Computed values

tetragonal PtCu2In in P4/mmm, tetragonal was studied in DFT-PBEsol, where its ΔH_f equals -0.20 eV atom⁻¹.
B20 RuSi (under uniaxial strain of +0.5% in the [110] direction) was studied in DFT-r2SCAN, where its energy relative to the unstrained structure equals 0.306 meV/atom and its longitudinal stress in uniaxial tension (+) or compression (−) equals 1.498 GPa.
Within MACE-MPA-0 (machine-learned potential), Mg2Ge4S3Se3 in Cm is found to have a ΔH_f of -0.54 eV atom⁻¹.
ScZrMo4 in F-43m was studied in optB88-vdW, where its V/N equals 18.1 A^3/atom.
CaSb2TiO6 in R3 was studied in DFT-PBEsol, where its cell parameter a equals 5.777 Å, its c-axis lattice parameter equals 14.97 Å, its ρ equals 4.921 g/cm3 and its average nearest-neighbor distance equals 1.995 Å.
Within r²SCAN+D3(BJ), monoclinic BiInSb2S6 in Cm, monoclinic (at a pressure of 4 GPa) (remark: without LO-TO splitting) is found to have a highest Γ-point phonon frequency of 313 cm-1.
monoclinic EuCu2Sn2 in C2/m, monoclinic was studied in DFT-PBEsol, where its V/N equals 20.8 A^3/atom.
Within DFT-PBEsol, In2PbBi2 in C2/m (remark: doubtful) is found to have a density of states N(E) averaged over approximately E_F ± 0.2 eV of 0.378 states/eV per atom.
GaB3As3Sb in P3m1 was studied in DFT-PBEsol, where its C44 equals 64.91 GPa, its polycrystalline Poisson's ratio ν (Hill average) equals 0.214, its empirical Vickers hardness estimate equals 11.10 GPa, its longitudinal wave velocity of the polycrystalline aggregate equals 6.020 km/s, its shear sound speed (polycrystalline) equals 3.631 km/s and its elastic-constant Debye temperature T_D equals 467.6 K.
cubic MgYPdAg in F-43m, cubic was studied in SevenNet-l3i5 (machine-learned potential), where its bulk modulus B_0 equals 77 GPa.
orthorhombic ordered Sn0.4Si0.1Ge0.5 in Imm2, orthorhombic (biaxially strained by -1% in the (010) plane) was studied in DFT-r2SCAN, where its V/N equals 26.8 A^3/atom.
tetragonal CaAuMnSi2 in I-4m2, tetragonal was studied in DFT-r2SCAN, where its density of states N(E) averaged over approximately E_F ± 0.2 eV equals 0.280 states/eV per atom, its degree of spin polarisation around E_F equals -2.40 % and its highest spin magnetic moment among all atomic sites equals 3.853 Bohr magnetons.
Within DFT-r2SCAN, triclinic Mg2BiAsP2 in P1, triclinic is found to have a ΔH_f of -0.34 eV atom⁻¹.
tetragonal AlB2N2P in I-4m2, tetragonal was studied in DFT-r2SCAN (remark: doubtful), where its phonon thermal conductivity along the c-axis at 300 K equals 27.66 W/m-K.
monoclinic ordered Hf0.5Ti0.5Fe5 in C2/m, monoclinic was studied in AM05 (remark: doubtful: it includes the strain energy of another functional's geometry), where its ΔH_f equals -0.06 eV atom⁻¹.
Within DFT-PBEsol, cubic MgYAuGa in F-43m, cubic (under uniaxial strain of +2% in the [110] direction) (remark: without LO-TO splitting) is found to have a highest Γ-point phonon frequency of 219 cm-1.
Within N12, orthorhombic Be2HgZnTe4 in Pmm2, orthorhombic (remark: doubtful) is found to have a static dielectric constant ε_0 of 13.0.
monoclinic HfZrCo2Zn in C2, monoclinic was studied in rev-vdW-DF2, where its density of states N(E) averaged over approximately E_F ± 0.4 eV equals 0.886 states/eV per atom.
tetragonal GaNbO4 in I-4, tetragonal was studied in DFT-HSE06, where its calculated minimum direct band gap equals 6.591 eV.
Within DFT-r2SCAN, orthorhombic AlBN2 in Pmn2_1, orthorhombic (biaxially strained by -0.5% in the (001) plane) is found to have an energy relative to the unstrained structure of 0.891 meV/atom and an average in-plane stress (σ_xx + σ_yy)/2 (tensile > 0) of -3.163 GPa.
TiAl3-type NbGa3 was studied in DFT-r2SCAN, where its out-of-plane (c-axis) ρλ product equals 42.94 10⁻¹⁶ Ω m².
AlP in P42/mnm was studied in DFT (LDA), where its total energy per atom referenced to the zinc-blende (B3) structure equals 75.16 meV/atom.
Within MACE-MPA-0 (machine-learned potential), Na2InSbI5Br in P1 is found to have a shear sound speed (polycrystalline) of 1.039 km/s and an elastic-constant Debye temperature T_D of 100.2 K.
rhombohedral MgGeN2 in R-3m, rhombohedral was studied in PET-OMat-S+D3(BJ) (machine-learned potential), where its V/N equals 9.4 A^3/atom.